First-principles data

DFT-r2SCAN predicts that the (0 0 1) surface of monoclinic Hf2V2C3 [C2/m, No. 12] (thickness t = 5.0 Å) has a DOS within ~0.2 eV of E_F of 0.876 states/eV per atom.
DFT-r2SCAN predicts that the (0 0 1) surface of orthorhombic Ir6NiGa5 [Immm, No. 71] (thickness t = 19.1 Å) has a DOS within ~0.2 eV of E_F of 0.376 states/eV per atom, a spin polarisation near the Fermi level of -25.01 % and a max. atomic spin moment m_s of 1.077 μ_B.
PET-OMat-S (machine-learned potential) predicts that the (10-10) surface of PdNi3 [R-3m] (5.9 Å film) has a surface energy per unit area of 1.91 J m⁻².
HLE17 gives monoclinic BaWO4 [C2/c, No. 15] a calculated maximum gap around the Fermi energy of 4.907 eV and a calculated occupied-unoccupied gap of 4.907 eV.
BEEF-vdW gives cubic VIrCuGa [F-43m, No. 216] (remark: doubtful: it includes the strain energy of another functional's geometry) a formation energy per atom of -0.25 eV/atom.
TASK predicts that the (100) surface of Nb2Fe [I4/mcm] (12.0 Å film) has a DOS within ~0.2 eV of E_F of 0.947 states/eV per atom.
DFT-r2SCAN predicts that tetragonal In4GaAs5 [I-4, No. 82] (remark: doubtful: the gap is so narrow that the bands may be inverted) has a reciprocal of the direction-averaged inverse hole effective mass of 0.041 m₀.
rev-vdW-DF2 gives substitutional gold in tetragonal Al [I4/mmm, No. 139] (substituted fraction x = 1/36) a DOS within ~0.4 eV of E_F of 0.380 states/eV per atom.
WC gives the (1 0 0) surface of tetragonal Na3TaS4 [I-42m, No. 121] (thickness t = 15.4 Å) (remark: doubtful: it includes the strain energy of another functional's geometry) a surface energy per unit area of 0.37 J m⁻².
DFT-PBEsol predicts that the (100) surface of Co2NiCu [I-4m2] (3.5 Å film) has a DOS within ~0.2 eV of E_F of 1.220 states/eV per atom, a spin polarisation near the Fermi level of -67.02 % and a max. atomic spin moment m_s of 1.734 μ_B.
PET-OMat-S (machine-learned potential) gives Fe substituting for Ni in Ru3NiAl4 [I4/mmm] (1 in 4) a substitution energy of 0.95 eV.
PBEsol+D3(BJ) predicts that the (1 1 0) surface of cubic Li2O [Fm-3m, No. 225] (thickness t = 4.9 Å) (remark: doubtful: it includes the strain energy of another functional's geometry) has a surface energy per unit area of 1.58 J m⁻².